Computed values

Within r2SCAN meta-GGA, CaNbO<sub>4</sub> in P-1 is found to have a computed energy gap of 3.52 eV.

Within HSE06 hybrid DFT, Ca<sub>3</sub>MgSe<sub>4</sub> in Cmmm is found to have a computed energy gap of 3.11 eV.